Calculated properties

Crystal, Space group, Case, Theory, Remark, Result
SrHOBr, P63mc, "N substituting for O, 1 in 8", r²SCAN, -, net μ_spin per cell 1 μ_B
ordered Sn0.4Ge0.2Si0.4, P1, -, r²SCAN, -, lattice parameter a 4.203 Å; lattice parameter b 5.946 Å; unit-cell edge length c 11.02 Å
RuO2, C2/m, "(100) surface, 20.7 Å film", PBEsol, -, γ_surf 1.19 J/m2
HgSn3SbP, P21/m, -, SevenNet-l3i5 (machine-learned potential), without LO-TO splitting, highest-frequency Γ mode without LO–TO splitting 194 1/cm
Pd8AgGa2, C2/m, "(110) face, 11.4 Å thick film", HSE06, -, density of states within about 0.2 eV of the Fermi energy 0.265 states/eV per atom
Ba2LaTaO6, R-3, "Ir on the Ta site, 1 of 4 replaced", HLE17, -, calculated largest eigenvalue gap in the neighborhood of the Fermi level 1.877 eV; calculated energy separation between the highest filled and lowest empty states 0.223 eV
Ta2CN, Cmc21, -, r2SCAN+SOC, -, density of states within about 0.2 eV of the Fermi energy 0.510 states/eV per atom
SrCoNiP2, I-4m2, "neutral Ni vacancy, 25-atom cell", PBEsol, -, average nearest-neighbor outward relaxation at the defect site -0.231 Å; largest host-atom relaxation distance 0.236 Å
Ca2Ni12P7, P-6, "S on the P site (9-fold site), 1 of 14 replaced", r²SCAN, -, energy of substitution 0.37 eV
Hf3SSe3Te2, P3m1, "Sb on the S site, 1 of 4 replaced", PET-OMat-S (machine-learned potential), doubtful: it includes the strain energy of another functional's geometry, energy of substitution 2.82 eV
La3NiIn5, P31m, "neutral In vacancy (9-fold site), 27-atom cell, from the pure elements", rVV10, doubtful: it includes the strain energy of another functional's geometry, E_form 0.98 eV
Cu2CdSiTe4, Pmn21, -, PBEsol, -, formation energy per atom -0.11 eV atom⁻¹
TiAl2, I41/amd, "Mg substituting for Ti, 12.5% Mg", LDA, -, density of states within about 0.4 eV of the Fermi energy 0.452 states/eV per atom
Li6Ac2AsP3, Cm, -, r2SCAN+D3(BJ)-ATM, doubtful, electron effective mass m* 0.34 m₀
Zr5Si3, Fmmm, "W substituting for Zr (14-fold site), 1 in 20", PBEsol, -, density of states within about 0.4 eV of the Fermi energy 0.870 states/eV per atom
PdNiIn3, P-3m1, "(10-10) face, 11.5 Å thick film", r²SCAN, -, density of states within about 0.2 eV of the Fermi energy 0.444 states/eV per atom